DFT results

The neutral I vacancy (site 3 of 3) in monoclinic I₃Y₂ (space group C2/m) (30-atom cell) was studied in r2SCAN+D3(BJ), where its net spin magnetization integrated over the cell equals 1 Bohr magnetons and its highest spin moment of any atom equals 0.166 Bohr magnetons. A Br dopant on a S site (next to 1 Pb, 3 Rb and 2 Th) in monoclinic PbRb₂S₄Th (space group P2/m) (12.5% Br) was studied in MS1, where its net spin magnetization integrated over the cell equals 1 Bohr magnetons and its highest spin moment of any atom equals 0.265 Bohr magnetons. Within rMS-RPBEl, a H dopant on an O site (site 2 of 2) in ramsdellite-type O₂Ti (1 in 16) is found to have a net spin magnetization integrated over the cell of 0.999 Bohr magnetons and a highest spin moment of any atom of 0.392 Bohr magnetons. The neutral Hg vacancy in tetragonal Cu₂HgO₄ (space group I4₁/amd) (28-atom cell) was studied in PBEsol, where its net spin magnetization integrated over the cell equals 2 Bohr magnetons and its highest spin moment of any atom equals 0.273 Bohr magnetons. A neutral Te-on-Ag antisite in Rb5AgO2Te (space group P4/mmm) (36-atom cell) was studied in r2SCAN+D3(BJ)-ATM, where its net spin magnetization integrated over the cell equals 1 Bohr magnetons and its highest spin moment of any atom equals 0.252 Bohr magnetons. A K dopant on a Sr site in monoclinic F₄SrZn (space group C2/c) (1 in 4) was studied in PBEsol, where its net spin magnetization integrated over the cell equals 1 Bohr magnetons and its highest spin moment of any atom equals 0.071 Bohr magnetons. Within BLYP, a Co dopant on a Ca site in scheelite-type CaMoO₄ (25% Co) is found to have a net spin magnetization integrated over the cell of 3 Bohr magnetons and a highest spin moment of any atom of 2.476 Bohr magnetons. Within r2SCAN+rVV10, neutral interstitial Mn in PbSb2O6-type MnO₆Sb₂ (27-atom cell) is found to have a net spin magnetization integrated over the cell of 20 Bohr magnetons and a highest spin moment of any atom of 4.526 Bohr magnetons. The neutral Zn vacancy (next to 4 S) in trigonal S₂SeZn₃ (space group P3m1) (24-atom cell) was studied in PBEsol (remark: doubtful: the moment doesn't fit the electron count, so bands are partly filled on this k-mesh), where its net spin magnetization integrated over the cell equals 0.774 Bohr magnetons and its highest spin moment of any atom equals 0.094 Bohr magnetons. Within r2SCAN+rVV10, the neutral S vacancy (site 2 of 3) in hexagonal AlCrLa₃S₇ (space group P6₃) (24-atom cell) is found to have a net spin magnetization integrated over the cell of 8 Bohr magnetons and a highest spin moment of any atom of 3.675 Bohr magnetons. Within LDA, a Ba dopant on a Cs site in orthorhombic CsTe (space group Pbam) (25% Ba) (remark: doubtful: the moment doesn't fit the electron count, so bands are partly filled on this k-mesh) is found to have a net spin magnetization integrated over the cell of 0.724 Bohr magnetons and a highest spin moment of any atom of 0.162 Bohr magnetons. A neutral Y vacancy (6-fold site) in Y2SSe2 (space group Cmcm) (30-atom cell) was studied in HSE06 (remark: doubtful), where its net spin magnetization integrated over the cell equals 1 Bohr magnetons and its highest spin moment of any atom equals 0.149 Bohr magnetons. A Cr dopant on a Mn site in tetragonal CsLiMnTe₂ (space group I4̄m2) (1 in 5) was studied in PBEsol (remark: not the ground state), where its net spin magnetization integrated over the cell equals 24 Bohr magnetons and its highest spin moment of any atom equals 4.285 Bohr magnetons. The neutral In vacancy (next to 2 S and 2 Se) in tetragonal CuIn₅S₄Se₄ (space group P4̄2m) (28-atom cell) was studied in r2SCAN+D3(BJ)-ATM, where its net spin magnetization integrated over the cell equals 3 Bohr magnetons and its highest spin moment of any atom equals 0.413 Bohr magnetons. A S dopant on an O site (site 2 of 5) in monoclinic O₅VY₂ (space group C2/c) (1 in 20) was studied in r2SCAN+D3(BJ), where its net spin magnetization integrated over the cell equals 4 Bohr magnetons and its highest spin moment of any atom equals 0.748 Bohr magnetons. Within HSE06, a neutral Fe antisite on the Zn site (next to 4 Ni and 8 Zn) in tetragonal FeNiZn₂ (space group P4mm) (32-atom cell) (remark: doubtful) is found to have a net spin magnetization integrated over the cell of 30.5 Bohr magnetons. Within TASK, neutral interstitial Li in hexagonal H₃LaO₃ (28-atom cell) is found to have a net spin magnetization integrated over the cell of 1.001 Bohr magnetons and a highest spin moment of any atom of 0.035 Bohr magnetons. An Au dopant on an Al site in cubic AlCoMn₂ (space group F4̄3m) (1 in 8) was studied in LDA (remark: doubtful: the moment doesn't fit the electron count, so bands are partly filled on this k-mesh), where its net spin magnetization integrated over the cell equals 52.95 Bohr magnetons and its highest spin moment of any atom equals 2.943 Bohr magnetons. Within r2SCAN+rVV10, Hg substituting for In (site 1 of 4) in In4Al3PAs6 (space group R3m) (1 in 12) (remark: doubtful) is found to have a net spin magnetization integrated over the cell of 0.354 Bohr magnetons and a highest spin moment of any atom of 0.045 Bohr magnetons. Within r2SCAN+rVV10, a Bi dopant on a Zn site in orthorhombic Ag₂I₄Zn (space group Pmn2₁) (1 in 4) is found to have a net spin magnetization integrated over the cell of 1 Bohr magnetons and a highest spin moment of any atom of 0.418 Bohr magnetons. An Ir dopant on a Ta site in cubic AlBa₂O₆Ta (space group Fm3̄m) (1 in 4) was studied in r2SCAN, where its net spin magnetization integrated over the cell equals 2 Bohr magnetons. A Si dopant on a P site (site 2 of 5) in trigonal AlIn₅P₅Sb (space group P3m1) (1 in 15) was studied in HSE06 (remark: doubtful), where its net spin magnetization integrated over the cell equals 0.000 Bohr magnetons and its highest spin moment of any atom equals 0.000 Bohr magnetons. Within PBEsol+SOC, a neutral F interstitial in CaAgF4 (space group C2/c) (24-atom cell) is found to have a net spin magnetization integrated over the cell of 0.995 Bohr magnetons, a highest spin moment of any atom of 0.518 Bohr magnetons and a maximum on-site orbital magnetic moment (absolute value) of 0.186 Bohr magnetons. A neutral Te antisite on the Mo site in rhombohedral MoS₃TeW (space group R3m) (54-atom cell) was studied in r2SCAN+D3(BJ), where its net spin magnetization integrated over the cell equals 2 Bohr magnetons and its highest spin moment of any atom equals 0.200 Bohr magnetons. Within mBEEF, a neutral Sb-on-In antisite (site 1 of 3) in In3Ga4AlSb8 (space group Cm) (48-atom cell) (remark: doubtful: the moment doesn't fit the electron count, so bands are partly filled on this k-mesh) is found to have a net spin magnetization integrated over the cell of 0.649 Bohr magnetons and a highest spin moment of any atom of 0.097 Bohr magnetons. Within r2SCAN, a F dopant on an O site (next to 1 Cr) in orthorhombic CrIn₂O₈Sb (space group Cmmm) (1 in 16) is found to have a net spin magnetization integrated over the cell of 3 Bohr magnetons and a highest spin moment of any atom of 1.650 Bohr magnetons. A Cl dopant on an O site (site 3 of 3) in monoclinic Ge₂Lu₂O₇ (space group C2/m) (1 in 21) was studied in WC, where its net spin magnetization integrated over the cell equals 1 Bohr magnetons and its highest spin moment of any atom equals 0.412 Bohr magnetons. Within LDA, a P dopant on a S site (next to 1 Mg and 3 Zn) in orthorhombic MgS₃Zn₂ (space group Pmn2₁) (1 in 12) (remark: doubtful: the moment doesn't fit the electron count, so bands are partly filled on this k-mesh) is found to have a net spin magnetization integrated over the cell of 0.758 Bohr magnetons and a highest spin moment of any atom of 0.351 Bohr magnetons. Within MGGAC, a Hg dopant on a Tl site in rhombohedral F₆GaTl (space group R3̄) (1 in 4) is found to have a net spin magnetization integrated over the cell of 0.997 Bohr magnetons and a highest spin moment of any atom of 0.304 Bohr magnetons. Neutral interstitial H in orthorhombic Mo₃S₆Se₂W (space group Imm2) (24-atom cell) was studied in GAM (remark: doubtful), where its net spin magnetization integrated over the cell equals 0.013 Bohr magnetons and its highest spin moment of any atom equals 0.006 Bohr magnetons. A P dopant on an O site in orthorhombic CsO (space group Cmce) (1 in 16) was studied in PBEsol, where its net spin magnetization integrated over the cell equals 1 Bohr magnetons and its highest spin moment of any atom equals 0.155 Bohr magnetons. Within B3PW91, a neutral P vacancy in BaMgPF (space group P4/nmm) (64-atom cell) (remark: doubtful) is found to have a net spin magnetization integrated over the cell of 1 Bohr magnetons.